According to r2SCAN meta-GGA, an O atom (neighbours Zn at 1.90 Å (which has 4 O), Zn at 1.91 Å (3 O), In at 2.03 Å (6 O); 2.78 Å from the defect) at interstitial H (charge -1; as H on metal; nearest metals Zn at 1.7 Å, In at 1.9 Å, In at 3.4 Å, Zn at 3.5 Å and Ga at 3.5 Å) in low-density amorphous structure of InGaZnO4 at 4.75 grams per cubic centimetre (remark: not checked against measurements; a learned potential made the glass; usually not the lowest form at this charge; includes a lasting rearrangement of the glass; without the cell's charged background, about 0.2 eV higher per unit of positive charge; with the core hole its sign may differ) has an initial-state oxygen 1s core-electron binding energy minus its mean value in the film without defects of -1.19 eV and an initial-state O 1s core-level shift (CLS) from the same atom's binding energy in the pristine structure of -0.43 eV.